First-principles data

Within PET-OMat-S (machine-learned potential), CrB in Cmcm (+1% uniaxial strain along [010]) is found to have a lowest zone-center optical phonon frequency (negative if imaginary) of 279.6 cm^-1.
Mo1 O5 W1 in Fmm2 was studied in LAK, where its density of states N(E) averaged over approximately EF ± 0.4 eV equals 0.418 states/eV per atom.
Within DFT (PBE), TaW3Mo3 in Cm is found to have a cell volume per atom of 16.2 Å3/atom.
Cu2Cd in P63/mmc (+2% uniaxial strain along [11-20], other dimensions held) was studied in DFT (PBEsol), where its mean NN distance equals 2.589 Å, its shortest center-to-vertex distance in the Cu coordination polyhedron equals 2.458 Å and its maximum first-shell Cu–neighbour separation r_max equals 2.943 Å.
ZrTiI8 in C2 was studied in HSE06 hybrid DFT, where its calculated bandgap equals 1.88 eV.
As2 Ga1 In6 P5 in I4mm was studied in PET-OMAD-S (machine-learned potential), where its cell volume per atom equals 20.9 Å3/atom.
Within r²SCAN+rVV10, Hf2ZrSe6 in P-31m (at 3 GPa) is found to have a calculated direct band gap of 1.352 eV.
Nb3WC2 in Cm (-0.5% uniaxial strain along [001]) was studied in r2SCAN meta-GGA, where its cell volume per atom equals 13.6 Å3/atom.